DFT results

Within r²SCAN+rVV10, CrMo2Te4Se2 in R3m is found to have a shear modulus G of 27.2 GPa, an E-modulus of 67.6 GPa, a Poisson ratio of 0.24, a volumetric mass density of 7.12 g/cm^3, a bulk modulus of 38.3 GPa and a universal anisotropy factor A$_{U}$ of 2.0. Ta$_{4}$Mo$_{3}$Fe in Pmmm, #47 was studied in DFT-r2SCAN, where its Ta–Fe nearest-neighbor distance equals 2.70 Å and its Ta–Mo nearest-neighbor distance equals 2.71 Å. Within DFT-r2SCAN, La$_{2}$YSn in P4/mmm, #123 is found to have a mean interband ε″ (800–2500 nm) of 40. Within DFT-HSE06, Ba5GaRu2O11 in Pnma is found to have a calculated E$_{g}$^dir of 1.97 eV. Within DFT-r2SCAN, Ca$_{3}$Ag$_{2}$Si$_{4}$O$_{14}$ in C2/c, #15 is found to have a hole mass 4° off the c-axis of 5.9 mₑ, a hole effective mass at 4° from the normal to the bc plane of 23 mₑ and a hole effective mass along the b axis of 24 mₑ. Within DFT-r2SCAN, Zr$_{2}$IrGa$_{2}$ in P4/mbm, #127 is found to have a resistivity × MFP, worst axis of 24.0 ×10⁻¹⁶ Ω m². Within DFT-r2SCAN, RuPt$_{8}$ in I4/mmm, #139 is found to have an atomic volume of 15.3 Å³ per atom. CdIr$_{2}$S$_{4}$ in Fd-3m, #227 was studied in DFT-r2SCAN, where its formation energy equals -0.61 eV per atom. Within DFT-r2SCAN, the 193Ir Mössbauer spectrum of Rh4Ir5 in Immm is found to have an average isomer shift relative to Ir metal of 0.33 mm/s. Within r²SCAN+rVV10 shifted to the HSE06 gap, CaLaCuTeS2 in Cmcm is found to have a long-wavelength refractive index of 2.56, an electronic part of the relative permittivity (ε$_{el}$) of 6.56, a RI at 589 nm of 2.81, a static electronic birefringence of 0.078, a birefringence at 589 nm of 0.064 and a direct absorption onset at α = 1 μm⁻¹ of 2.44 eV. Within DFT-r2SCAN, BiTa$_{7}$O$_{19}$ in P6$_{3}$22, #182 is found to have a Bi 6s PDOS per atom integrated over occupied states of 1.9, an occupied Bi 6s band center relative to the valence band maximum of -7.97 eV, a Bi 6p PDOS per atom integrated over occupied states of 1.1, an occupied Bi 6p band center relative to the valence band maximum of -3.58 eV, a Ta 5d PDOS per atom integrated over occupied states of 2.3 and an occupied Ta 5d band center relative to the valence band maximum of -3.90 eV. Within DFT-r2SCAN, Y$_{2}$OsB$_{6}$ in Pbam, #55 is found to have a stiffness coefficient c$_{44}$ of 196 GPa, a stiffness coefficient c$_{55}$ of 201 GPa and a stiffness coefficient c$_{66}$ of 217 GPa.